1. ZnLi$_2$SiSe$_2$S$_2$ (space group C2): MACE-MPA-0 (machine-learned potential) volume per atom 21.4 A^3/atom
2. NbRuC (space group P3m1): DFT (r2SCAN) theoretical VBM–CBM gap 0.00 eV
3. PbCsI$_3$ (space group I4/mcm): hybrid DFT (HSE06) volumetric mass density 4.811 g/cc, mean nearest-neighbor separation 3.361 Å, a 8.790 Å, c lattice constant 12.88 Å, average distance from the I site to its 2 nearest neighbors 3.211 Å
4. ordered RuGe$_{0.5}$Si$_{0.5}$ (space group Fm-3m): SCAN+rVV10 volume per atom 12.8 A^3/atom
5. ordered In$_{0.4}$Al$_{0.6}$P (space group I-4m2), at 3 GPa: PBE0 theoretical minimum direct energy gap 2.752 eV
6. PtTiSr$_2$O$_6$ (space group I4/m): SCAN+rVV10 (remark: doubtful) conduction-band effective mass 0.40 m₀
7. Sn$_6$AuNi$_5$ (space group R-3), -2.25% equibiaxial strain in (0001), other strain components zero: DFT (r2SCAN) (remark: without LO-TO splitting) ω$_{max}$(Γ) 267 cm⁻¹
8. SnCdK$_2$S$_4$ (space group I-42m): hybrid DFT (HSE06) theoretical minimum direct energy gap 3.233 eV